DFT results

formula & symmetry & system & method & energy relative to the unstrained cell [meV/atom] & mean in-plane stress, positive in tension [GPa] \\
\hline
ordered AgScS$_{1.5}$Se$_{0.5}$ & C2 & +1% (001) biaxial strain & PET-OMAD-S (machine-learned potential) & 0.650 & 0.433 \\
NaH2N & P-421m & -1.5% biaxial strain in the (001) plane & r2SCAN+D3(BJ) & 0.846 & -0.976 \\